Calculated properties

r²SCAN predicts that CuNdBaTe3 (space group Cmcm, no. 63) (remark: 4f moments left out) has a net magnetic moment μ of 0.00 Bohr magnetons per atom. r2SCAN+U gives Mn8Sr16O29 (space group P1, no. 1) a net magnetic moment μ of 0.00 Bohr magnetons per atom. r²SCAN gives ZnNi6Mn (space group P4/mmm, no. 123) a net magnetic moment μ of 0.83 Bohr magnetons per atom. HSE06 gives ZnCdMg14O16 (space group P4/mmm, no. 123) a net magnetic moment μ of 0.00 Bohr magnetons per atom. r2SCAN+rVV10 gives In2BeGeN4 (space group Pmn2_1, no. 31) a net magnetic moment μ of 0.00 Bohr magnetons per atom. r²SCAN gives Al2Mg3Ge3 (space group Pnma, no. 62) a net magnetic moment μ of 0.00 Bohr magnetons per atom. r²SCAN predicts that AuCd7Ag16Si8O32 (space group P1, no. 1) (remark: the magnetic order is undecided) has a net magnetic moment μ of 0.02 Bohr magnetons per atom. rev-vdW-DF2 gives 1T-PdTe2 a net magnetic moment μ of 0.00 Bohr magnetons per atom. r²SCAN predicts that Pd16N (space group Im-3m, no. 229) (remark: the magnetic order is undecided) has a net magnetic moment μ of 0.16 Bohr magnetons per atom. r²SCAN gives D03 Mg3Tb (remark: 4f moments left out) a net magnetic moment μ of 0.00 Bohr magnetons per atom. r²SCAN gives LuIrGe (space group Pnma) a net magnetic moment μ of 0.00 Bohr magnetons per atom. r2SCANh gives CuNaTe (space group P4/nmm, no. 129) a net magnetic moment μ of 0.00 Bohr magnetons per atom. r²SCAN gives Y4InTe3 (space group Cmmm) a net magnetic moment μ of 0.00 Bohr magnetons per atom. r²SCAN predicts that AuSr2Ge2 (space group C2/m, no. 12) has a net magnetic moment μ of 0.00 Bohr magnetons per atom. HSEsol gives MgPb15Te16 (space group Im-3m, no. 229) a net magnetic moment μ of 0.00 Bohr magnetons per atom. PBEsol gives Al2NbTi3C2 (space group P3m1, no. 156) a net magnetic moment μ of 0.00 Bohr magnetons per atom. r²SCAN predicts that ScMn4P2 (space group P42/mnm) has a net magnetic moment μ of 0.00 Bohr magnetons per atom. r²SCAN predicts that SrZr3N4 (space group I4/mmm) has a net magnetic moment μ of 0.00 Bohr magnetons per atom. r2SCAN+rVV10 gives HgK2GeS4 (space group I-42m, no. 121) a net magnetic moment μ of 0.00 Bohr magnetons per atom. r²SCAN gives Ir4ZnGa3 (space group P4/mmm) a net magnetic moment μ of 0.00 Bohr magnetons per atom. HSE06 gives spinel MgGa2O4 (space group Fd-3m) a net magnetic moment μ of 0.00 Bohr magnetons per atom. r2SCAN+rVV10 predicts that SnCa3Se4 (space group P4/mmm, no. 123) has a net magnetic moment μ of 0.00 Bohr magnetons per atom. r2SCAN+rVV10 predicts that CuZn2GaTe4 (space group I-4) has a net magnetic moment μ of 0.00 Bohr magnetons per atom. r2SCANh gives Sc15Bi16LaO48 (space group R3, no. 146) a net magnetic moment μ of 0.00 Bohr magnetons per atom. r²SCAN predicts that Al24CoY7O48 (space group C2, no. 5) (remark: the magnetic order is undecided) has a net magnetic moment μ of 0.05 Bohr magnetons per atom. r²SCAN gives MnTaHf (space group Imma, no. 74) (remark: the magnetic order is undecided) a net magnetic moment μ of 0.22 Bohr magnetons per atom. r²SCAN gives MnSi35C36 (space group P3m1, no. 156) (remark: the magnetic order is undecided) a net magnetic moment μ of 0.04 Bohr magnetons per atom. r²SCAN predicts that GaZn2Li (space group Fm-3m, no. 225) has a net magnetic moment μ of 0.00 Bohr magnetons per atom. r2SCAN+rVV10 gives BiPt2Er5 (space group I4/mcm, no. 140) (remark: 4f moments left out) a net magnetic moment μ of 0.00 Bohr magnetons per atom. r²SCAN gives Ru3Co (space group P-6m2, no. 187) a net magnetic moment μ of 0.41 Bohr magnetons per atom. r2SCAN+U predicts that SnNiO3 (space group R-3, no. 148) has a net magnetic moment μ of 0.00 Bohr magnetons per atom. r²SCAN predicts that alpha-MoCs2O4 (space group Pnma, no. 62) has a net magnetic moment μ of 0.00 Bohr magnetons per atom.